{"compound": "HfCa6S8", "space_group": "Fm-3m, no. 225", "method": "r²SCAN", "electron effective mass m* [m_e]": 0.66}
{"compound": "Cs2RbMn2Br7", "space_group": "I4/mmm", "method": "r2SCAN+U+rVV10", "electron effective mass m* [m_e]": 0.43}
{"compound": "MoTlK2Cl8", "space_group": "P2/m, no. 10", "method": "r2SCAN+U+rVV10", "electron effective mass m* [m_e]": 3.90}
{"compound": "TiLaO3Br", "space_group": "C2/m, no. 12", "method": "r²SCAN", "electron effective mass m* [m_e]": 9.70}
{"compound": "C15H13BrCl2N2O3", "space_group": "P-1, no. 2", "method": "r2SCAN+rVV10", "electron effective mass m* [m_e]": 12.00}
{"compound": "BaHgZnF6", "space_group": "P312", "method": "r²SCAN", "electron effective mass m* [m_e]": 0.71}
{"compound": "C16H14N4S2", "space_group": "Pc", "method": "r2SCAN+rVV10", "electron effective mass m* [m_e]": 2.00}
{"compound": "InHg2KS4", "space_group": "I222, no. 23", "method": "r2SCAN+rVV10", "electron effective mass m* [m_e]": 0.30}
{"compound": "NiSr4O6", "space_group": "R-3c, no. 167", "method": "r2SCAN+U", "electron effective mass m* [m_e]": 3.90}
{"compound": "La2PdInO6", "space_group": "P21/c", "method": "r²SCAN", "electron effective mass m* [m_e]": 1.80}
{"compound": "C12H10CoN4O6V2", "space_group": "P-1, no. 2", "method": "r2SCAN+rVV10", "electron effective mass m* [m_e]": 34.00}
{"compound": "CuAgBa2S2F2", "space_group": "P-4m2, no. 115", "method": "r²SCAN", "electron effective mass m* [m_e]": 0.43}
{"compound": "Rb3Al2Bi3", "space_group": "Cmcm", "method": "r2SCAN+rVV10", "electron effective mass m* [m_e]": 0.57}
{"compound": "K2CeUN4", "space_group": "P2/m", "method": "r²SCAN", "electron effective mass m* [m_e]": 5.30}
{"compound": "K3B3O4(OH)4·2H2O", "space_group": "Cmc2_1, no. 36", "method": "r²SCAN", "electron effective mass m* [m_e]": 0.62}
{"compound": "ordered W0.75Mo0.25Se0.5S1.5", "space_group": "P3m1, no. 156", "method": "r2SCAN+rVV10", "electron effective mass m* [m_e]": 0.67}